Computed values

Formula, Space group, Method, Arithmetic mean of the Voigt and Reuss shear moduli [GPa], Young's modulus (Voigt–Reuss–Hill average) [GPa], Hill-averaged Poisson ratio, Longitudinal sound speed in the polycrystalline material [km s⁻¹], Transverse elastic wave velocity in the polycrystal [km s⁻¹], Debye temperature derived from elastic moduli [K]
Hg2ZnTe3, "Imm2, no. 44", PET-OMAD-S+D3(BJ) (machine-learned potential), 13.39, 36.78, 0.373, 2.954, 1.329, 142.1